At the optB86b-vdW+U level, a neutral palladium vacancy (VPd) in Pd2MnO6 [P-31m, no. 162] (27-atom cell) shows a net spin magnetisation per cell of 4.999 μB and a largest local spin magnetic moment μ_spin of 2.795 μB.
At the r²SCAN+rVV10 level, a substitutional iron impurity at the niobium site (FeNb) in pyrochlore calcium pyroniobate (1 in 8) shows a net spin magnetisation per cell of 3 μB and a largest local spin magnetic moment μ_spin of 2.401 μB.
At the r²SCAN+rVV10 level, a substitutional palladium impurity at the arsenic site (PdAs) (6-fold site) in arsenic selenide (As2Se3) [C2/m, no. 12] (1 in 12) shows a net spin magnetisation per cell of 1 μB and a largest local spin magnetic moment μ_spin of 0.360 μB.
According to mBEEF, a substitutional molybdenum impurity at the phosphorus site (MoP) in Ag3PSe4 [P-43n, no. 218] (1 in 4) has a net spin magnetisation per cell of 1 μB and a largest local spin magnetic moment μ_spin of 0.989 μB.
At the r²SCAN+D3(BJ)-ATM level, Al8IrCu7O16 [C2/m, no. 12] (middle pair) shows a net spin magnetisation per cell of 4 μB and a largest local spin magnetic moment μ_spin of 0.856 μB.
According to mBEEF, a neutral hydrogen vacancy (VH) (2-fold site) in CdBa2H6 [I4/mmm, no. 139] (36-atom cell) (remark: doubtful) has a net spin magnetisation per cell of 1 μB.
According to DFT-r2SCAN, neutral interstitial lutetium (Lu_i) in ZnLu2O4 [C2/m, no. 12] (28-atom cell) has a net spin magnetisation per cell of 1 μB and a largest local spin magnetic moment μ_spin of 0.062 μB.
At the DFT-PBEsol level, a substitutional bismuth impurity at the tellurium site (BiTe) (site 4 of 4) in Zn3HgTe4 [R3m, no. 160] (1 in 16) (remark: doubtful: the moment doesn't fit the electron count, so bands are partly filled on this k-mesh) shows a net spin magnetisation per cell of 0.511 μB and a largest local spin magnetic moment μ_spin of 0.071 μB.
At the r²SCAN+rVV10 level, a substitutional tellurium impurity at the indium site (TeIn) in roquesite (copper indium sulfide) (1 in 8) (remark: doubtful) shows a net spin magnetisation per cell of 0.333 μB and a largest local spin magnetic moment μ_spin of 0.073 μB.
According to AM05, a neutral boron vacancy (VB) in wurtzite boron phosphide [P63mc, no. 186] (36-atom cell) (remark: doubtful: the moment doesn't fit the electron count, so bands are partly filled on this k-mesh) has a net spin magnetisation per cell of 0.617 μB and a largest local spin magnetic moment μ_spin of 0.120 μB.
At the PBEsol+U level, a neutral oxygen vacancy (Vac_O) (site 3 of 3) in barium metavanadate (BaV2O6) [C2/m, no. 12] (27-atom cell) shows a net spin magnetisation per cell of 2 μB and a largest local spin magnetic moment μ_spin of 1.715 μB.
At the DFT-PBEsol level, a substitutional cobalt impurity at the nickel site (CoNi) (site 1 of 4) in Ni8Sc3Mg [Cm, no. 8] (1 in 24) (remark: doubtful) shows a net spin magnetisation per cell of 0.473 μB.
At the DFT-r2SCAN level, a substitutional sulfur impurity at the arsenic site (SAs) (8-fold site) in Mg4CsAs3 [P4/mmm, no. 123] (1 in 12) (remark: doubtful) shows a net spin magnetisation per cell of 0.109 μB and a largest local spin magnetic moment μ_spin of 0.002 μB.
According to DFT-PBEsol, a substitutional nickel impurity at the silver site (NiAg) in chalcopyrite silver aluminium sulfide [I-42d, no. 122] (1 in 8) has a net spin magnetisation per cell of 1 μB and a largest local spin magnetic moment μ_spin of 0.747 μB.
At the DFT-r2SCAN level, a neutral cesium vacancy (VCs) (8-fold site) in NbCs3O8 [I-42m, no. 121] (24-atom cell) shows a net spin magnetisation per cell of 1 μB and a largest local spin magnetic moment μ_spin of 0.086 μB.
At the r²SCAN+rVV10 level, a neutral N vacancy (site 2 of 3) in Ca2MnWN4 [Pmn21] (32-atom cell) shows a net spin magnetisation per cell of 1 μB and a largest local spin magnetic moment μ_spin of 4.058 μB.